Calculated properties

α-cristobalite SiO2(101) surface with 4.9 single silanol groups per nm², O atom (in C8H24N4O3Ta; bonded to C, O and Ta) of the adsorbed product of the step O-Ta(NMe2)4* + O3 → O-Ta(NMe2)3(NMeCH2-OOOH)* (earlier: Ta(NMe2)5 binds at O-H and loses NMe2 as HNMe2), surface coverage 0.61 nm⁻² / r2SCAN on r2SCAN+rVV10 geometries (remark: the product may have lower forms; less sure, as electrons probably drifted into a level that the hole pulls down) / O Bader charge (core-hole state, incl. hole charge): -0.39 e / screening electrons gained by the adsorbate with the core hole (Bader count, which overstates charge transfer): 0.09
monoclinic hafnium oxide, titanium substituting for hafnium next to barium substituting for hafnium, charge state -2 / DFT-r2SCAN / Bader charge of one O atom 5.1 Å from the defect center: -1.29 e
bixbyite In2O3 (Ia-3), Ga on In's site next to a vacancy of In, charge -1, on the In site with 6 O at 2.13 to 2.23 Å / DFT-r2SCAN / Bader charge of one O atom 1.3 Å from the defect center: -1.27 e / Bader charge of one O atom 2.0 Å from the defect center: -0.68 e / Bader charge of one O atom 2.7 Å from the defect center: -1.29 e / Bader charge of one In atom 2.7 Å from the defect center: 1.94 e / O Bader charge averaged over 3 atoms located 2.8 Å from the center of the defect: -1.28 e / Bader charge of one In atom 3.0 Å from the defect center: 1.94 e
one oxygen atom introduced into the amorphous Ta4N5 structure, in one cell, at the most stable site, with nearby atoms Ta 2.13, Ta 2.15, Ta 2.25, Ta 2.33, N 2.44 Å away / DFT-r2SCAN (remark: a most stable site has a host atom moved to another place, and a lower one may have been missed; a learned potential made the glass) / Bader atomic charge q(O): -1.28 e / estimated oxygen partial volume v_O: 2.5 Å³ / maximum host-atom displacement d_max (found for nitrogen): 3.91 angstrom
bare rutile TiO2(110), surface O atom (bonded to 2 Ti, and to Ti of the adsorbate; level with the adsorbate-free surface's top heavy atom; one of 2 alike) beside the adsorbed product of the step TiCl4 → TiCl3* + Cl*, coverage 0.87 per nm² / r2SCAN on r2SCAN+rVV10 geometries (remark: the product may have lower forms) / ground-state Bader charge of O: -1.14 e / O Bader charge (core-hole state, incl. hole charge): -0.76 e
rutile germanium dioxide, silver substituting for germanium, charge +1, atom: O with 2 Ge at 1.87 to 1.92 Å and 1 Ag at 1.97 Å, 2.0 Å from the defect / DFT-r2SCAN / ground-state Bader charge of O: -1.06 e
surface-hydroxylated m-ZrO2(-111) (4.5 OH_br/nm²), surface O atom (bonded to H, and to C of the adsorbate; 1.3 Å above the adsorbate-free surface's top heavy atom) beside reacted CF2 (split into CHFO (with OH from the slab, on Zr) and F (on Zr)), surface coverage 0.75 nm⁻² / r2SCAN on r2SCAN+rVV10 geometries (remark: other products may be lower; less sure, as electrons probably drifted into a level that the hole pulls down) / O Bader charge (core-hole state, incl. hole charge): -0.80 e
pristine (0001) facet of α-phase Al2O3, surface O atom (bonded to Al, and to W of the adsorbate; 1.4 Å above the adsorbate-free surface's top heavy atom) beside reacted WOCl4 (split into Cl2OW (on Al and O) and 2 × Cl (on Al)), surface coverage 0.73 nm⁻² / r2SCAN on r2SCAN+rVV10 geometries (remark: other products may be lower) / ground-state Bader charge of O: -1.08 e
tetragonal hafnium silicate (HfSiO4) (I4_1/amd, no. 141), titanium substituting for hafnium next to nitrogen substituting for oxygen, charge state -1 / DFT-r2SCAN / O Bader charge averaged over 2 atoms located 3.3 Å from the center of the defect: -1.48 e / Bader charge of one Si atom 3.4 Å from the defect center: 3.19 e / Bader charge of one O atom 3.4 Å from the defect center: -1.48 e / O Bader charge averaged over 2 atoms located 3.5 Å from the center of the defect: -1.48 e / Bader charge of one Hf atom 4.6 Å from the defect center: 2.73 e
cubic Sc2O3 (Ia-3), Mg on Sc's site next to interstitial H, charge 0, on the Sc site with 6 O at 2.08 to 2.16 Å, atom: O with 1 H at 1.02 Å, 1 Mg at 2.19 Å, 3 Sc at 2.21 to 2.36 Å and 1 O at 2.55 Å, 1.0 Å from the defect / DFT-r2SCAN / ground-state Bader charge of O: -1.46 e / O Bader charge variation ΔQ with respect to the perfect lattice: -0.08 e
(110) surface of molybdenum with a 2×1 superstructure of oxygen in threefold hollows at half-monolayer coverage, surface O atom (bonded to 3 Mo, and to Mo of the adsorbate; 0.1 Å above the adsorbate-free surface's top heavy atom) beside the adsorbed product of the step MoO2Cl2 → MoO2Cl* + Cl*, surface coverage 0.89 nm⁻² / r2SCAN on r2SCAN+rVV10 geometries (remark: the product may have lower forms) / ground-state Bader charge of O: -1.12 e / O Bader charge (core-hole state, incl. hole charge): -0.77 e
tetragonal copper dialuminide (CuAl2) (I4/mcm, no. 140), interstitial-interstitial O–S complex, structure: θ phase, supercell: 96 sites, pair distance: 4.47 Å, shared host neighbours: none, O coordination: 4 Al, S coordination: 4 Al / DFT-r2SCAN (remark: leaves out electrons at density maxima between the atoms) / q_Bader(O): -1.83 e / q_Bader(S): -1.83 e